According to r2SCAN meta-GGA, the Ti-vacancy pair (TiSi–VC) in 4H-silicon carbide (No. 186) (4H phase, q = +2, C and Si lattice sites with 4 C–Si distances of 1.88–1.90 Å and 4 Si–C distances of 1.88–1.89 Å, respectively) (remark: such values missed their lab check; the frozen core may make Si's shifts 10 to 20% too large) has an initial-state contribution to the Si 2p XPS binding-energy shift from the pristine crystal, averaged over 3 atoms 2.4 Å from the defect centre of 1.37 eV and an initial-state contribution to the Si 2p XPS binding-energy shift from the pristine crystal, averaged over 2 atoms 3.2 Å from the defect centre of 0.76 eV.